DFT results

- free-standing (100) slab of polar orthorhombic (Pca21) Hf0.5Zr0.5O2 with 6 cation layers, polar axis c, Hf and Zr in alternate planes, with 2 NH3 taken up on each face per 26 Å² cell: r2SCAN+rVV10 (remark: not checked against measurements) effective coordination number in cation layer 1 (counted from the polarization's positive face) 5.6, effective coordination number in cation layer 2 (counted from the polarization's positive face) 6.2, effective coordination number in cation layer 3 (counted from the polarization's positive face) 6.6, effective coordination number in cation layer 4 (counted from the polarization's positive face) 6.7, effective coordination number in cation layer 5 (counted from the polarization's positive face) 6.6, effective coordination number in cation layer 6 (counted from the polarization's positive face) 6.4
- unsupported (112) nanosheet comprising 3 cationic layers of t-HfO2 (P42/nmc), indexed on a 3.6 × 3.6 × 5.2 Å cell, bare, held to its symmetry: r2SCAN+rVV10 (remark: not checked against measurements; keeps its phase only while its symmetry is held) effective coordination number in cation layer 1 (counted from the surface, mean of both faces) 4.8, effective coordination number in cation layer 2 (counted from the surface, mean of both faces) 4.6